Simulation summary

crystal, symmetry, case, theory, remark, result
tungsten carbide, P-6m2, "diffusion of interstitial sulfur, at the energy minimum S displaces one C atom and sits on its lattice site", r2SCAN, "not checked against measurements; the small cell strains the saddle, raising its energy; a lower path may have been missed", 3D migration energy barrier E_m without zero-point correction 5.10 eV; migration energy for three-dimensional diffusion including zero-point energy 5.10 eV
AlTiN2, I4_1/amd, "diffusion of interstitial chlorine, at the energy minimum Cl displaces one N atom and sits on its lattice site", r²SCAN+rVV10 on rescaled r²SCAN geometries, "not checked against measurements; the small cell strains the interstitial, raising its energy; the small cell strains the saddle, raising its energy; a lower path may have been missed", 3D migration energy barrier E_m without zero-point correction 4.00 eV; activation energy for three-dimensional migration including r2SCAN zero-point energy 4.00 eV